Fe5Sn (P-3m1, #164)
functional: r2SCAN meta-GGA
formation energy: 0.05 eV per atom

Mg2RhGa3 (P6_3/mmc, #194)
functional: r2SCAN meta-GGA
formation energy: -0.43 eV per atom

Sn3Bi4 (P-43m)
functional: r2SCAN+rVV10
formation energy: 0.07 eV per atom

Mg2Pd3Si (Cmmm, #65)
functional: r2SCAN meta-GGA
formation energy: -0.66 eV per atom